Formula	Symmetry	Case	Functional	Remark	Result	measured
Bi3SbSe2Te4	Pm	biaxial ε_∥ = +2%, (010) plane	rev-vdW-DF2	-	volume 33.4 Å³/atom	-
Cd3SeTe2	P-3m1	-	PET-OMat-S (machine-learned potential)	-	lowest optical phonon at the zone centre (negative if imaginary) -33.70 cm⁻¹	-
manganese cobalt bismuth sulfide MnCo2Bi3S6	C2/m	-	r2SCAN	-	net magnetic moment 0.32 μB/atom	-
strontium copper oxide SrCu2O3	Pmmn	-	LDA	-	density of states within about 0.4 eV of the Fermi level 0.304 states/eV per atom	-
Hf-Pt-Ga-Bi compound Hf2Pt2GaBi	P-4m2	-	vdW-DF3-opt1	-	formation energy -0.78 eV/atom	-
Nb-Ga compound Nb4Ga3	P6/mmm	-	LDA	-	density of states within about 0.2 eV of the Fermi level 0.846 states/eV per atom	-
Ta-W compound Ta5W3	R32	-1% [0001] uniaxial strain	OFR2	-	density of states within about 0.2 eV of the Fermi level 1.015 states/eV per atom	-
cubic aluminium antimonide	-	-	PBEsol	-	hole mass (harmonic mean over directions) 0.176 m_e	hole mass 0.4 m_e (mean value)
calcium cadmium niobium oxide Ca3CdNb2O9	P-3m1	fixed Ca3FeNb2O9 cell	AM05	-	calculated band gap 2.37 eV	-
Li2RaSiSe4	I-42m	-	PET-MAD-S 1.6 (machine-learned potential)	without LO-TO splitting	highest zone-center phonon frequency 407 cm-1	-
Fe-Ni compound Fe7Ni	Pmmm	biaxial ε_∥ = -2%, (100) plane	PBEsol	-	volume 10.8 Å³/atom	-
beta-plumbous oxide	-	+1.6% [001] uniaxial strain	LDA	-	mean electron effective mass 0.37 m_e	-
CaGaAsO	P63mc	-	HISS	-	mean electron effective mass 0.27 m_e	-
Sc-Ti-Fe compound ScTiFe2	P4/mmm	-	PBEsol	-	density of states within about 0.2 eV of the Fermi level 0.877 states/eV per atom; mean Fermi velocity 3.000 10⁵ m/s; largest spin moment on one atom 0.286 μB	-
In4AlP4Sb	Imm2	biaxial ε_∥ = +1.5%, (001) plane	PBEsol	-	calculated band gap 0.28 eV	-
FeRh4AuGa2	P4/mmm	-	PET-OMat-S (machine-learned potential)	doubtful: it relaxed to a cell whose proportions differ from the given one's by over 8%	formation energy -0.32 eV/atom	-